When the reaction [Ge(C₂O₄)(OH)₃(H₂O)]⁻(aq) ⇌ [Ge(C₂O₄)(OH)₄]²⁻(aq) + H⁺(aq) (ligand, in any protonation state: oxalate) is calculated with ωB97M-V/SMD//B3LYP-D4 with 12 explicit outer waters (remark: this method missed its lab check; the method's mean absolute error on like measurements is 1.6 log units), the acidity constant pK_a at 25 °C is 5.7 and the standard-state reaction Gibbs free energy (25 °C) is 32.4 kJ mol⁻¹.

We ran ωB97M-V/SMD//B3LYP-D4 with 12 explicit outer waters on the loss of H⁺ and 2 H₂O from [Zn(C₆H₄O₂)(H₂O)₄] to form [Zn(C₆H₄O₂)(OH)(H₂O)]⁻ in water (ligand, in any protonation state: catecholate) (remark: this method missed its lab check; the method's mean absolute error on like measurements is 1.6 log units) and found that its acidity constant pK_a at 25 °C is 9.2 and its standard-state reaction Gibbs free energy (25 °C) is 52.6 kJ mol⁻¹.

We ran ωB97M-V/SMD//B3LYP-D4 with 12 explicit outer waters plus a DLPNO-CCSD(T) correction found without them on the reaction C₇H₆NO₄⁺(aq) ⇌ C₇H₅NO₄(aq) + H⁺(aq) (ligand, in any protonation state: dipicolinate) (remark: the method's mean absolute error on like measurements is 1.0 log units) and found that its acidity constant pK_a at 25 °C is -0.2.

We ran ωB97M-V/C-PCM//B3LYP-D4 with no outer waters and a literature proton hydration energy on the aqueous equilibrium C10H14N2O8²⁻ ⇌ C10H13N2O8³⁻ + H⁺ (ligand, in any protonation state: ethylenediaminetetraacetate) (remark: the same calculation in ωB97M-V/SMD missed its lab check) and found that its acidity constant pK_a at 25 °C is 13.5.

We ran DLPNO-CCSD(T)/CBS//B3LYP-D4 plus ωB97M-V/SMD solvation with no outer waters and a literature proton hydration energy on the equilibrium [Ge(C₂H₄NO₂)(OH)₄]⁻(aq) + H₂O ⇌ [Ge(C₂H₄NO₂)(OH)₅]²⁻(aq) + H⁺(aq) (ligand, in any protonation state: glycinate) (remark: the same calculation in ωB97M-V/SMD missed its lab check; the method's mean absolute error on like measurements is 4.4 log units) and found that its acidity constant pK_a at 25 °C is 21.0.

When the aqueous equilibrium [Ru(C6H6O7)(H2O)4]⁺ ⇌ [Ru(C6H5O7)(H2O)3] + H2O + H⁺ (ligand, in any protonation state: citrate) is calculated with r2SCAN-D4/SMD//B3LYP-D4 with 12 explicit outer waters (remark: the same calculation in ωB97M-V/SMD missed its lab check; the method's mean absolute error on like measurements is 2.6 log units), the acidity constant pK_a at 25 °C is -3.0.

When the aqueous equilibrium [ScCl(H2O)7]²⁺ ⇌ [ScCl(OH)(H2O)4]⁺ + 2 H2O + H⁺ is calculated with PBE0-D3(BJ)/SMD//B3LYP-D4 with no outer waters and a literature proton hydration energy (remark: the same calculation in ωB97M-V/SMD missed its lab check; the method's mean absolute error on like measurements is 4.1 log units), the acidity constant pK_a at 25 °C is -3.7.

When the deprotonation of [Fe(NH₂OH)(H₂O)₅]²⁺ in water to give [Fe(NH₂OH)(OH)(H₂O)₄]⁺ and H⁺ (ligand, in any protonation state: hydroxylamine) is calculated with r2SCAN-D4/SMD//B3LYP-D4 with 12 explicit outer waters (remark: the same calculation in ωB97M-V/SMD missed its lab check; the method's mean absolute error on like measurements is 2.6 log units), the acidity constant pK_a at 25 °C is 7.8.

When the reaction [Au(NH₃)(H₂O)₃]³⁺ ⇌ [Au(NH₃)(OH)(H₂O)₂]²⁺ + H⁺ in aqueous solution is calculated with LC-ωPBE-D3(BJ)/SMD//B3LYP-D4 with no outer waters and a literature proton hydration energy (remark: the same calculation in ωB97M-V/SMD missed its lab check; the method's mean absolute error on like measurements is 4.1 log units), the acidity constant pK_a at 25 °C is -14.0.

When the ionization of [Ti(C₆H₅O₇)(OH)(H₂O)₂] in water to its conjugate base [Ti(C₆H₅O₇)(OH)₂(H₂O)]⁻ and H⁺ (ligand, in any protonation state: citrate) is calculated with ωB97M-V/C-PCM//B3LYP-D4 with no outer waters and a literature proton hydration energy (remark: the same calculation in ωB97M-V/SMD missed its lab check), the acidity constant pK_a at 25 °C is -1.1.

When the aqueous equilibrium [Co(C3H4N2)(H2O)5]²⁺ ⇌ [Co(C3H4N2)(OH)(H2O)4]⁺ + H⁺ (ligand, in any protonation state: pyrazole) is calculated with PBE0-D3(BJ)/SMD//B3LYP-D4 with no outer waters and a literature proton hydration energy (remark: the same calculation in ωB97M-V/SMD missed its lab check; the method's mean absolute error on like measurements is 4.1 log units), the acidity constant pK_a at 25 °C is 10.9.

When the conversion of aqueous [Hg(H₂O)₆]²⁺ to [Hg(OH)(H₂O)₃]⁺ and H⁺ accompanied by loss of 2 H₂O molecules is calculated with PBE0-D3(BJ)/SMD//B3LYP-D4 with 12 explicit outer waters (remark: the same calculation in ωB97M-V/SMD missed its lab check; the method's mean absolute error on like measurements is 2.2 log units), the acidity constant pK_a at 25 °C is -0.6.